Calculated properties

SiF4* on Mo(111) was studied in rev-vdW-DF2 (remark: this method missed its lab check on binding energies), where its harmonic free energy of adsorption at 10 Pa and 200 °C equals 0.75 eV, its harmonic free energy of adsorption at 10 Pa and 300 °C equals 0.96 eV and its harmonic free energy of adsorption at 10 Pa and 400 °C equals 1.17 eV.
Within optB88-vdW//rev-vdW-DF2, CH2CO* on Ru(0001) (remark: the same calculation in rev-vdW-DF2 missed its lab check on binding energies) is found to have a harmonic free energy of adsorption at 10 Pa and 200 °C of -0.66 eV, a harmonic free energy of adsorption at 10 Pa and 300 °C of -0.39 eV and a harmonic free energy of adsorption at 10 Pa and 400 °C of -0.12 eV.
MoO2 on (110)-oriented tetragonal MoSi2 with a mixed Mo/Si terminating layer was studied in RPBE//rev-vdW-DF2 (remark: the same calculation in rev-vdW-DF2 missed its lab check on binding energies), where its harmonic free energy of adsorption at 10 Pa and 200 °C equals -2.80 eV, its harmonic free energy of adsorption at 10 Pa and 300 °C equals -2.52 eV and its harmonic free energy of adsorption at 10 Pa and 400 °C equals -2.24 eV.
Within optB88-vdW//rev-vdW-DF2, the Si-terminated C49-TiSi2(021) slab (cell edges a < c < b) with adsorbed CH3NH2 (remark: the same calculation in rev-vdW-DF2 missed its lab check on binding energies) is found to have a harmonic free energy of adsorption at 10 Pa and 200 °C of 0.24 eV, a harmonic free energy of adsorption at 10 Pa and 300 °C of 0.48 eV and a harmonic free energy of adsorption at 10 Pa and 400 °C of 0.71 eV.